Simulation summary

Formula  Space group  Theory  max. atomic moment [Bohr magnetons]  μ_0M_s [T]  Energy of the lowest non-ferromagnetic order relative to the ferromagnetic state [meV per magnetic atom]
triclinic Na5Al3Cr2O10  P-1  r2SCAN+U  2.45  0.00  -10